[r2SCAN, with independent particles] OsIr (space group Pmma): film extinction coefficient at 193 nm = 2.74, n_film(193 nm) = 1.07, film thickness required to reach an optical density of 3 at 193 nm = 40 nm
[r2SCAN, with independent particles] BaRe2Si2 (space group Fddd): film extinction coefficient at 193 nm = 1.98, n_film(193 nm) = 1.85, film thickness required to reach an optical density of 3 at 193 nm = 54 nm
[r2SCAN+D4, with independent particles] Hf2Zr2C3Cl2 (space group R-3m): film extinction coefficient at 193 nm = 1.31, n_film(193 nm) = 2.17
[r2SCAN, with independent particles] Pt7Cu (space group Fm-3m): film extinction coefficient at 193 nm = 1.23, n_film(193 nm) = 1.42
[r2SCAN with the gap of HSE06, with independent particles] Ca3GeN3 (space group R-3): film extinction coefficient at 193 nm = 1.23, n_film(193 nm) = 2.15
[r2SCAN with the gap of HSE06, with independent particles] thortveitite-type Sc2Ge2O7 (space group C2/m): film extinction coefficient at 193 nm = 0.05, n_film(193 nm) = 2.38
[r2SCAN with the gap of HSE06, with independent particles] LaRhO3 (space group Pnma): film extinction coefficient at 193 nm = 1.18, n_film(193 nm) = 2.39
[r2SCAN with the gap of HSE06, with independent particles] Ca2TeBr2 (space group P-3m1): film extinction coefficient at 193 nm = 1.06, n_film(193 nm) = 2.48
[r2SCAN, with independent particles] TaNiB (space group Pnma): film extinction coefficient at 193 nm = 2.06, n_film(193 nm) = 2.18, film thickness required to reach an optical density of 3 at 193 nm = 51 nm
[r2SCAN, with independent particles] Sc3NiH4 (space group P4/mmm): film extinction coefficient at 193 nm = 1.45, n_film(193 nm) = 1.40
[r2SCAN+rVV10 with the gap of HSE06, with independent particles] ordered SnTe0.25Se0.75 (space group Pm): film extinction coefficient at 193 nm = 2.25, n_film(193 nm) = 1.02
[r2SCAN, with independent particles] BaIr4Ge4 (space group I4/m): film extinction coefficient at 193 nm = 1.75, n_film(193 nm) = 2.05, film thickness required to reach an optical density of 3 at 193 nm = 60 nm